ZnGa2O4 (I41/amd), F substituting for O, 1 in 16 by PBE -> a-axis length 6.042 angstrom, unit cell dimension c 8.540 angstrom, average distance from the dopant site to its 4 nearest neighbors 2.219 angstrom, atomic volume change ΔΩ/Ω0 2.840 %
GaAl5Se3S3, free-standing 2D crystal by HSEsol -> calculated VBM–CBM gap 2.76 eV
ordered Mg0.25Cd0.5Zn0.25Te (P1), Cd_Mg⁰, 32-atom supercell, referenced to the pure elements by PET-OMAD-S+D3(BJ) (machine-learned potential) -> defect formation energy 0.93 eV
zinc-blende CdS (F-43m), (110) surface, 10.5 Å film by PBE -> surface formation energy 0.36 J/m²